## Mo2C (space group Pbcn, orthorhombic), Rh in solid solution, rich limits set by the pure elements or spontaneous vacancies, ignoring other compounds
RPBE on r²SCAN geometries results
remark: not checked against measurements
equilibrium activation energy for diffusion by the interstitial mechanism, relative to its most stable site (Mo-rich limit): 4.92 eV
equilibrium activation energy for diffusion by the interstitial mechanism, relative to its most stable site (C-rich limit): 5.20 eV